Computed values

LAK on r2SCAN geometries gives an O atom (bonded to 1 In, 1 Ga and 1 Zn; 3.09 Å from the defect) at an O vacancy holding one H (charge +1; as H on metal; the missing O was bonded to 2 In and 2 Zn; nearest metals Zn at 1.9 Å, In at 2.0 Å, In at 2.4 Å, Zn at 2.5 Å and Zn at 3.8 Å) in amorphous-phase InGaZnO4 (remark: such values missed their lab check; a learned potential made the glass) a C_Q (e²qQ/h) of ¹⁷O of 4.79 MHz.
r2SCAN+rVV10 gives Mo(CO)6 adsorbed on a full inhibitor layer of benzotriazole (bound by benzotriazole + OH* → C6H4N3* + H2O; 2.1 per nm²), less one molecule per cell, on a-SiO2 with a surface OH coverage of 4.1 per nm² (lateral cell area: 1.45 nm²) (remark: not checked against measurements; one patch of a glass that a learned potential made; the reference layer relaxed to a lower form; the slab has a lower form) a molecular adsorption energy (negative if bound) of -0.58 eV.